Formula	System	Method	Remark	Result
Si–O bond cleavage in Si(OH)2F-OSiH3 (a cluster model of SiO2) by OH⁻ in aqueous solution	6 additional explicit waters, etchant concentration 1 mol/L, associative mechanism, alternative to the lowest-energy path located	ωB97M-V/SMD//B3LYP-D4	this method missed its lab check	maximum Gibbs energy rise from the reactants or any minimum to a later transition state at 25 °C 58.7 kJ mol⁻¹
the aqueous cleavage of the Si-Si bond of SiHF2-SiH3 (a cluster model of silicon) by water (helped by H3PO4)	3 further explicit waters, etchant at 1 mol/L, associative path	PBE0-D3(BJ)/SMD//B3LYP-D4	this method missed its lab check	maximum Gibbs energy rise from the reactants or any minimum to a later transition state at 25 °C 96.3 kJ mol⁻¹; common logarithm of the transition-state theory (TST) rate per bond per second in 1 molar etchant at 25 °C -4.1
the aqueous cleavage of the Mo-O bond of MoO2(OH)-OMoO2OH (a cluster model of MoO3) by HF	2 further explicit waters, etchant at 1 mol/L, a path on which the metal first binds the new group	LC-ωPBE-D3(BJ)/SMD//B3LYP-D4	this method missed its lab check; the metal has fewer neighbors than in many solids, so may react far more easily than its film; the metal may hold too few waters; ωB97M-V's barriers on metals are below measured ones; forms with a further bridge, which can be much lower, were left out	maximum Gibbs energy rise from the reactants or any minimum to a later transition state at 25 °C 46.3 kJ mol⁻¹; common logarithm of the transition-state theory (TST) rate per bond per second in 1 molar etchant at 25 °C 4.7
wet-etch step in which HCl in water breaks the Ti-O bond of the TiO2 cluster model Ti(OH)2F-OTi(OH)3	3 further explicit waters, etchant at 1 mol/L, its parts already together, a second alternative to the lowest path found, a path on which the metal first binds the new group	ωB97M-V/SMD//B3LYP-D4	this method missed its lab check; the metal has fewer neighbors than in many solids, so may react far more easily than its film; the metal may hold too few waters; ωB97M-V's barriers on metals are below measured ones; forms with a further bridge, which can be much lower, were left out	maximum Gibbs energy rise from the reactants or any minimum to a later transition state at 25 °C 45.0 kJ mol⁻¹
Si–Ge bond cleavage in Si(GeH3)3-GeH3 (a cluster model of SiGe) by NH2O⁻ in aqueous solution	3 additional explicit water molecules, 1 M etchant, associative mechanism	r2SCAN-D4/SMD//B3LYP-D4	this method missed its lab check; ωB97M-V's barriers for Ge and SiGe are far above those from measured etch rates	maximum Gibbs energy rise from the reactants or any minimum to a later transition state at 25 °C 70.4 kJ mol⁻¹; common logarithm of the transition-state theory (TST) rate per bond per second in 1 molar etchant at 25 °C 0.5
Si-N cleavage reaction in the SiN_x wet etch by aqueous HCl (model cluster Si(NH2)2F-NHSiH3)	associative alternative to the most favorable pathway found, 1 M etchant as a preformed complex, 3 added explicit waters	LC-ωPBE-D3(BJ)/SMD//B3LYP-D4	this method missed its lab check; ωB97M-V's Si-N barriers are far below those from measured etch rates	maximum Gibbs energy rise from the reactants or any minimum to a later transition state at 25 °C 77.6 kJ mol⁻¹
the aqueous cleavage of the Sc-O bond of Sc(OH)2(H2O)-OSi(OH)3 (a cluster model of a silicate of Sc) by F⁻	3 further explicit waters, etchant at 1 mol/L, an alternative to the lowest path found, a path on which the metal first binds the new group	ωB97M-V/C-PCM//B3LYP-D4	this method missed its lab check; the metal has fewer neighbors than in many solids, so may react far more easily than its film; the metal may hold too few waters; ωB97M-V's barriers on metals are below measured ones; forms with a further bridge, which can be much lower, were left out	maximum Gibbs energy rise from the reactants or any minimum to a later transition state at 25 °C 56.9 kJ mol⁻¹
the aqueous oxidation of the Si-H bond of Si(OSiH3)3-H (a cluster model of silicon's native oxide) by H2SO5	3 further explicit waters, etchant at 1 mol/L, its parts already together, multistep oxidation	LC-ωPBE-D3(BJ)/SMD//B3LYP-D4	this method missed its lab check	maximum Gibbs energy rise from the reactants or any minimum to a later transition state at 25 °C 135.7 kJ mol⁻¹; log10 of the reaction rate per bond in 1/s from the Eyring equation at 25 °C with the preassociated etchant complex at 1 M -11.0
breaking of the germanium–silicon bond of Ge(SiH3)3-SiH3, a cluster mimicking SiGe, by the F⁻ anion with the NH4⁺ cation in water	3 additional explicit water molecules, 1 M preassociated etchant, direct pathway without adduct formation	r2SCAN-D4/SMD//B3LYP-D4	this method missed its lab check; a lower path may exist; ωB97M-V's barriers for Ge and SiGe are far above those from measured etch rates	maximum Gibbs energy rise from the reactants or any minimum to a later transition state at 25 °C 198.0 kJ mol⁻¹; log10 of the reaction rate per bond in 1/s from the Eyring equation at 25 °C with the preassociated etchant complex at 1 M -21.9
F⁻-induced Si–Si bond scission in the silicon model cluster SiH2(SiH3)–SiH3 in water	no further explicit waters, etchant at 1 mol/L, associative path	ωB97M-V/C-PCM//B3LYP-D4	this method missed its lab check; rough, as its top isn't a saddle; with so few waters the barrier may be far off	maximum Gibbs energy rise from the reactants or any minimum to a later transition state at 25 °C 52.2 kJ mol⁻¹; common logarithm of the transition-state theory (TST) rate per bond per second in 1 molar etchant at 25 °C 3.7
wet-etch step in which HCl in water breaks the Ge-Se bond of the GeSe cluster model GeH2(OH)-SeGeH3	associative reaction path, 1 M etchant as a preformed complex, 3 added explicit waters	ωB97M-V/C-PCM//B3LYP-D4	this method missed its lab check	maximum Gibbs energy rise from the reactants or any minimum to a later transition state at 25 °C 67.5 kJ mol⁻¹; log10 of the reaction rate per bond in 1/s from the Eyring equation at 25 °C with the preassociated etchant complex at 1 M 1.0
the aqueous cleavage of the Zn-O bond of Zn(OH)(H2O)2-OSn(OH)3 (a cluster model of an oxide of In, Ga, Zn or Sn, such as IGZO or ITO) by oxalic acid	3 further explicit waters, etchant at 1 mol/L, a path on which the metal first binds the new group	r2SCAN-D4/SMD//B3LYP-D4	this method missed its lab check; the metal has fewer neighbors than in many solids, so may react far more easily than its film; the metal may hold too few waters; ωB97M-V's barriers on metals are below measured ones; forms with a further bridge, which can be much lower, were left out	maximum Gibbs energy rise from the reactants or any minimum to a later transition state at 25 °C 11.4 kJ mol⁻¹; common logarithm of the transition-state theory (TST) rate per bond per second in 1 molar etchant at 25 °C 10.8
the aqueous cleavage of the Si-O bond of SiF3-OSiH3 (a cluster model of SiO2) by H3PO4	6 further explicit waters, etchant at 1 mol/L, associative path	r2SCAN-D4/SMD//B3LYP-D4	this method missed its lab check	maximum Gibbs energy rise from the reactants or any minimum to a later transition state at 25 °C 39.2 kJ mol⁻¹; common logarithm of the transition-state theory (TST) rate per bond per second in 1 molar etchant at 25 °C 5.9
cleavage of the Si–Cl bond in the Si(SiH3)3–Cl cluster model of halogen-etched silicon by HF2⁻ in aqueous solution	4 additional explicit water molecules, 1 M etchant, associative mechanism	ωB97M-V/SMD//B3LYP-D4	this method missed its lab check; rough, as its top isn't a saddle	maximum Gibbs energy rise from the reactants or any minimum to a later transition state at 25 °C 20.5 kJ mol⁻¹; common logarithm of the transition-state theory (TST) rate per bond per second in 1 molar etchant at 25 °C 9.2; Eyring log(k2/M⁻¹ s⁻¹) per bond at 25 °C and infinite dilution 9.2
breaking of the Hf-O bond in a cluster model of HfO2, Hf(OH)3-OHf(OH)3, by HF with H3O⁺ participation in the aqueous phase	pathway via initial coordination of the entering group to the metal, an alternative to the lowest one located, 3 additional explicit waters, preassembled etchant at 1 mol/L	r2SCAN-D4/SMD//B3LYP-D4	this method missed its lab check; the metal has fewer neighbors than in many solids, so may react far more easily than its film; the metal may hold too few waters; ωB97M-V's barriers on metals are below measured ones; forms with a further bridge, which can be much lower, were left out	maximum Gibbs energy rise from the reactants or any minimum to a later transition state at 25 °C 49.6 kJ mol⁻¹
hydrolysis of the Si–Ge bond in the SiGe cluster model SiH2(GeH3)-GeH3 by H2O in aqueous solution	direct path (no adduct), 1 extra explicit water, pure water	r2SCAN-D4/SMD//B3LYP-D4	this method missed its lab check; ωB97M-V's barriers for Ge and SiGe are far above those from measured etch rates	maximum Gibbs energy rise from the reactants or any minimum to a later transition state at 25 °C 136.5 kJ mol⁻¹; per-bond log10 TST rate (rate in s⁻¹) in water alone at T = 25 °C -11.1